Within ωB97M-V/SMD//B3LYP-D4, the third intermediate in the aqueous cleavage of the Si-O bond of Si(CH3)(OH)2-OH (a cluster model of a low-k organosilicate) by HF (3 further explicit waters, etchant at 1 mol/L, associative path; at this point: adduct) is found to have a Wiberg bond index (WBI) for the Si-O bond to the departing group of 0.32, an IAO charge on the central Si atom of 1.84 e, an IAO partial charge of the leaving oxygen atom of -0.73 e and a Wiberg bond order (WBO) of the new silicon–fluorine bond of 0.52.